Crystal, Space group, System, Functional, Ionization potential [eV]
PbF₃, -, "film, in (001) orientation,, around 9 angstroms thick, outermost fluorine swapped out for chlorine", MVS, 8.0
LiCN₄H₂O, -, 2D form, r2SCAN meta-GGA, 6.0
ordered InP₀.₅Sb₀.₅, #122, "(110) facet, thickness t = 8.8 Å", rMS-RPBEl, 4.8
YAgSSe, #166, "(101̄1) facet, thickness t = 11.2 Å", MS1, 5.3